Computed values

When Li3EuMoN4 (space group I222) is calculated with PBEsol, the calculated E_g (Hubbard-I, 4f bands excluded) is 1.8 eV.
We ran PBEsol on RbNaEuNbO5 (space group P4/nmm) and found that its calculated E_g (Hubbard-I, 4f bands excluded) is 3.3 eV.